Calculated properties

## Rb2AuSbBr6 in #1, Mössbauer hyperfine parameters of 197Au
r²SCAN+rVV10 results
quadrupole splitting ΔEQ of Au: -3.80 mm/s
gold electric field gradient (Vzz): -35.5 ×10²¹ V/m²
ηQ(Au): 0.25

## SrPdSbO6 in #149
HSE06 results
largest absolute integrated magnetization in any Pd atomic sphere: 0.28 μ_B
largest absolute integrated magnetization in any O atomic sphere: 0.26 μ_B

## VFe4AlSi2 in #166
r2SCAN results
polaron mass for electrons: 3.8 m0

## Pd2Ag8Au in #12, Mössbauer hyperfine parameters of 197Au
r2SCAN results
quadrupole splitting ΔEQ of Au: -0.10 mm/s
gold electric field gradient (Vzz): -0.91 ×10²¹ V/m²
ηQ(Au): 0.46

## Ba2AuZn in #123, Mössbauer hyperfine parameters of 197Au
r2SCAN results
quadrupole splitting ΔEQ of Au: -1.01 mm/s
gold electric field gradient (Vzz): -9.53 ×10²¹ V/m²
ηQ(Au): 0.00

## xenotime ErPO4, Zr substitutional on Er
r²SCAN with HSE06 band edges results
remark: 4f levels left out
trap level Et − Ev (0/-): 7.37 eV
trap depth Ec − Et (0/-): 0.71 eV

## Zn3(AsO4)2 in P21/c, interstitial O
r²SCAN with HSE06 band edges results
trap level Et − Ev (2+/+): 1.60 eV
trap depth Ec − Et (2+/+): 2.78 eV
trap level Et − Ev (+/0): 1.65 eV
trap depth Ec − Et (+/0): 2.73 eV
trap level Et − Ev (0/2-): 2.80 eV
trap depth Ec − Et (0/2-): 1.58 eV

## NaSr3MoO6 in C2/c
r²SCAN+U results
absolute value of the nuclear quadrupole coupling constant of molybdenum: 3.97 MHz
highest ν_NQR(Mo): 1.19 MHz